DFT results

SiOCH, modeled as methylated amorphous SiO2 with 2.8 Si-CH3 and 1.4 OH per nm², bis(ethylcyclopentadienyl)ruthenium adsorbed on a full inhibitor layer of butyl(dimethylamino)dimethylsilane (bound by SiMe2(nBu)(NMe2) + H* → SiC6H15* + C2H7N; 0.7 per nm²), lateral cell area: 1.45 nm² by transition-state theory on r2SCAN+rVV10 (remark: not checked against measurements; one patch of a glass that a learned potential made; the slab may have a lower form; with estimated vibrations) -> Arrhenius E_a for molecular desorption at 250 °C 0.59 eV, base-10 logarithm of the Arrhenius A factor for non-dissociative desorption in s⁻¹ at 250 °C 18.2, lg(k_des/s⁻¹), molecular desorption, T = 150 °C 11.2, lg(k_des/s⁻¹), molecular desorption, T = 250 °C 12.6